vdW-DF3-opt2 predicts that the (101) surface of Hf2Ti4In2C in I4/mmm (19.6 Å film) has a vacuum work function of 4.49 eV.

HSE06 hybrid DFT predicts that VSn2O6 in C2/m has a CBM effective mass of 3.05 m_e.

PET-OMat-S (machine-learned potential) predicts that Zn substituting for Al (site 1 of 2) in Ga3AlN3As in Cm (1 in 4) has a ΔE_sub of 1.75 eV.

r2SCAN meta-GGA predicts that TiV3O8 in C222 has an average distance from V to its 6 nearest neighbors of 1.918 Å.

DFT (PBEsol) predicts that a thin film exposing the (010) face of CrPt5 (thickness t ≈ 12 Å) has a vacuum work function of 5.46 eV.

r2SCAN meta-GGA predicts that the (010) face of Hf2N2O in P2_1/m (6.8 Å slab) has a calculated direct gap Eg,dir of 2.253 eV.

HSE06 hybrid DFT predicts that the (100) face of RbAuSe in Cmcm (6.8 Å slab) has an EA of 2.39 eV.

r2SCAN+SOC gives a neutral S vacancy (next to 2 Mo and 1 Ta) in a sheet of TaMo2S6 (supercell size: 27 atoms) an electronic DOS in a window of about ±0.4 eV centered on the Fermi energy of 0.244 states/eV per atom.

HSE06 hybrid DFT gives CsRbSr2Cl6 in Cmmm (remark: doubtful: the cell and its end members may not have kept one structure) an energy of mixing ΔE_mix (reference states: CsSrCl3 and RbSrCl3, both in space group P4/mbm) of 1.501 meV/atom.

TM predicts that neutral Ar at an interstitial site in Ba5InGa2 in I4/mcm (supercell size: 32 atoms) has an electronic DOS in a window of about ±0.4 eV centered on the Fermi energy of 1.105 states/eV per atom.

r2SCAN meta-GGA gives neutral H at an interstitial site in VCo8 in I4/mmm (supercell size: 27 atoms) (remark: doubtful) an electronic DOS in a window of about ±0.4 eV centered on the Fermi energy of 0.810 states/eV per atom, a spin polarisation of the electronic states near the Fermi level of -58.70 %, a total spin magnetic moment of the cell of 35.29 μB and a maximum site-projected spin moment of 1.784 μB.

r2SCAN meta-GGA predicts that MoAl in Fd-3m (remark: doubtful: the average over energy may be far from the value at the Fermi level itself, and can even change the other way) has an electronic DOS in a window of about ±0.4 eV centered on the Fermi energy of 0.326 states/eV per atom.